First-principles data

Pd3Au4 in Immm, (010) surface, 9.8 Å film by optB88-vdW => calculated electronic band gap 0.0 eV
Ta2MoGa2 in P4/mbm by DFT (PBEsol) => volume per atom 16 Å3/atom
TaB in Cmcm, Cl substituting for B, 25% Cl by SCAN => electronic DOS in a window of about ±0.4 eV centered on the Fermi energy 0.342 states/eV per atom
CuAu-ordered CuInS₂ in P-4m2, no. 115, Na-for-In substitution (NaIn), 1 in every 8 substituted by r²SCAN+SOC => substitution energy 0.4 eV
ZrTiFe2 in P4/mmm, (110) surface, 8.5 Å film by DFT (PBEsol) => electronic DOS in a window of about ±0.2 eV centered on the Fermi energy 1.013 states/eV per atom
Cd₄Hg₂S₃Te₃ in P1, no. 1 by rMS-RPBEl => calculated highest occupied to lowest unoccupied eigenvalue gap 0.112 eV
GdZnPO in R-3m, (11-20) surface, 9.7 Å film by DFT (PBEsol) => CBM depth below vacuum 3.2 eV
YTlSeTe(11-20) slab in P-6m2, no. 187, t_film = 10.5 Å by HSE06 hybrid DFT => valence band maximum below the vacuum level 4.6 eV
Ti₄Ni₂P₃(010) slab in Amm2, no. 38, t_film = 5.4 Å by HSE06 hybrid DFT => electron work function 3.5 eV
Sr₂CdSb₂(110) slab in Cmc2₁, no. 36, t_film = 9.1 Å by HSE06 hybrid DFT => valence band maximum below the vacuum level 3.4 eV
YInV₂O₈ in I-4m2, no. 119, Ti-for-vanadium substitution (Ti(V)) (site 2 of 2), 1 in every 8 substituted by DFT (PBEsol) => total spin moment m_s of the cell 0.975 μ_B, maximum local spin moment 0.131 μ_B
MgGa2SiN4 in I-42m, Cd substituting for Ga, 1 in 10 by DFT (PBEsol) => total spin moment m_s of the cell 1 μ_B, maximum local spin moment 0.112 μ_B
Mg4Y5Zn in P4/mmm, (110) surface, 10.3 Å film by HSE06 hybrid DFT => calculated electronic band gap 0.0 eV
Cu₃In(100) slab in I4/mmm, no. 139, t_film = 9.5 Å by DFT (PBEsol) => surface energy σ 1.4 J m⁻²
Nb2FeB2 in P4/mbm, neutral Nb vacancy, 30-atom cell by HSE06 hybrid DFT => electronic DOS in a window of about ±0.4 eV centered on the Fermi energy 0.277 states/eV per atom, degree of spin polarisation around E_F 6.73 %, total spin moment m_s of the cell 13.96 μ_B, maximum local spin moment 2.883 μ_B
Cd₃Zn₄S₃Te₄ in R3m, no. 160, Bi-for-Te substitution (BiTe) (next to 1 Cd and 3 Zn), 1 in every 12 substituted by r2SCAN meta-GGA (remark: doubtful) => total spin moment m_s of the cell 0.213 μ_B, maximum local spin moment 0.043 μ_B